crystal & space group & system & functional & remark & result \\
\hline
monoclinic FeCr$_2$S$_4$ & No. 12 & - & HSE03 & - & density of states within about 0.2 eV of the Fermi level 0.284 states/eV per atom \\
HfZr2N & C2 & +1% uniaxial strain along [100] & MS-PBEl & - & density of states within about 0.2 eV of the Fermi level 0.521 states/eV per atom; energy relative to the unstrained cell 0.881 meV/atom; uniaxial stress, positive in tension 1.681 GPa \\
orthorhombic CsNiH & No. 63 & keeping the FrNiH lattice & DFT-r2SCAN & - & density of states within about 0.2 eV of the Fermi level 0.341 states/eV per atom \\
tetragonal ZrRuAg$_2$ & No. 123 & - & OFR2 & - & density of states within about 0.2 eV of the Fermi level 0.150 states/eV per atom \\
hexagonal Hf$_2$Se & No. 194 & - & DFT-r2SCAN & - & density of states within about 0.2 eV of the Fermi level 0.355 states/eV per atom; Drude plasma energy (mean over directions) 2.228 eV; Drude plasma energy (in the basal plane) 2.511 eV; Drude plasma energy (along c) 1.512 eV; resistivity times mean free path, ρλ (mean over directions) 33.96 10⁻¹⁶ Ω m²; resistivity times mean free path, ρλ (in the basal plane) 28.27 10⁻¹⁶ Ω m² \\
rhombohedral Sr$_3$CuAg$_2$As$_3$ & No. 155 & under biaxial strain of -3% in the (10-10) plane & v2-sregTM & - & density of states within about 0.2 eV of the Fermi level 0.173 states/eV per atom \\
hexagonal MgTiAu$_2$Si$_2$ & No. 187 & keeping the MgScAu$_2$Si$_2$ lattice & r2SCAN+D3(BJ)-ATM & - & density of states within about 0.2 eV of the Fermi level 0.292 states/eV per atom; spin polarisation near the Fermi level 42.48 %; largest spin moment on one atom 0.373 μB \\
Zr2TiTe6 & P-3m1 & - & r2SCAN+D3(BJ) & - & density of states within about 0.2 eV of the Fermi level 0.336 states/eV per atom \\
LaCoP & I41md & -0.8% biaxial strain in the (001) plane & BEEF-vdW & - & density of states within about 0.2 eV of the Fermi level 0.977 states/eV per atom; energy relative to the unstrained cell 1.321 meV/atom; mean in-plane stress, positive in tension -1.436 GPa \\
tetragonal NbPtAl$_2$ & No. 123 & +0.75% [001] uniaxial strain & MN15-L & - & density of states within about 0.2 eV of the Fermi level 0.400 states/eV per atom; mean Fermi velocity 4.885 10⁵ m/s \\
hexagonal Sc$_2$PBi & No. 194 & P = 1.5 GPa & DFT (LDA) & - & density of states within about 0.2 eV of the Fermi level 0.633 states/eV per atom \\
ZnCd2 & Fm-3m & - & AM05 & doubtful & density of states within about 0.2 eV of the Fermi level 0.342 states/eV per atom; mean Fermi velocity 13.13 10⁵ m/s \\